Formula	Case	Method	Remark	Result
t-HfO2 (112) slab in vacuum (P42/nmc, 8 cation layers)	top and bottom surfaces each with 1 H2O added per 36 Å², Miller indices of the 3.6 × 3.6 × 5.2 Å cell	r2SCAN on r2SCAN+rVV10 geometries	not checked against measurements; it may have no barrier to the lower form; sensitive to the arrangement of H; only metastable	abs. face-to-face vacuum-level offset 0.01 eV
free-standing rutile (P42/mnm) SnO2(110) slab with 4 cation layers	cell: 2×1, cell area: 43 Å², NH3 uptake: 2 per face per cell	PBEsol on r2SCAN+rVV10 geometries	not checked against measurements; sensitive to the arrangement of H	abs. face-to-face vacuum-level offset 0.00 eV
freestanding Hf0.5Zr0.5O2 membrane with (201) faces and 8 cation layers, derived from the antipolar orthorhombic Pbca polymorph	Miller indices referred to a 10.0 × 5.2 × 5.1 Å cell, alternating Hf and Zr planes, 6 H2O adsorbed per 75 Å² cell on each surface	r2SCAN+rVV10	not checked against measurements; some molecules are loosely bound and turn easily; sensitive to the arrangement of H	abs. face-to-face vacuum-level offset 0.23 eV; Δ(E_vac − E_VBM) relative to the bare film (bulk VBM, mean of the two faces) 0.40 eV
freestanding (100)-oriented film of rocksalt AlN (Fm-3m, 8 cation layers thick)	cell: 2×2, cell area: 32 Å², H2O uptake: 3 per face per cell	LDA on r2SCAN+rVV10 geometries	not checked against measurements; it may have no barrier to the lower form; sensitive to the arrangement of H; only metastable	abs. face-to-face vacuum-level offset 0.00 eV
freestanding anatase (I41/amd) TiO2 (110) slab with 12 cation layers	1 HF adsorbed on each surface per 25 Å² cell	HSE06 on r2SCAN+rVV10 geometries	not checked against measurements; sensitive to the arrangement of H	abs. face-to-face vacuum-level offset 0.01 eV; Δ(E_vac − E_VBM) relative to the bare film (bulk VBM, mean of the two faces) 2.04 eV
unsupported (100) thin film of fluorite-structured CeO2 (Fm-3m) with 6 cation layers	1 HCl adsorbed on each surface per 29 Å² cell	LDA on r2SCAN+rVV10 geometries	not checked against measurements; sensitive to the arrangement of H	abs. face-to-face vacuum-level offset 0.00 eV
freestanding (110)-oriented film of rocksalt ZnO (Fm-3m, 10 cation layers thick)	cell: 2×2, cell area: 51 Å², HF uptake: 3 per face per cell	PBEsol on r2SCAN+rVV10 geometries	not checked against measurements; sensitive to the arrangement of H	abs. face-to-face vacuum-level offset 0.00 eV
unsupported orthorhombic GeO2(001) film (α-PbO2 type, Pbcn, 6 cation layers)	planes indexed in a 4.3 × 5.3 × 4.8 Å lattice, (2×1) surface mesh, loading of 5 H2O/46 Å² on each face	r2SCAN+rVV10	not checked against measurements; some molecules are loosely bound and turn easily; sensitive to the arrangement of H	abs. face-to-face vacuum-level offset 0.00 eV; Δ(E_vac − E_VBM) relative to the bare film (bulk VBM, mean of the two faces) -1.75 eV